DFT results

Task: estimate the r²SCAN result for cadmium indium sulfide (CdIn$_2$S$_4$) [I$\bar{4}$].
Answer: formation energy from the elements -0.8 eV atom⁻¹